* ordered Ga0.75Al0.25P (#215), Pt_Ga defect, ordered phase of the alloy: r²SCAN Bader charge on Pt for defect charge state q = +2 -0.24 e, Bader charge on Pt for defect charge state q = -2 -0.42 e, Bader charge on Pt for defect charge state q = -3 -0.55 e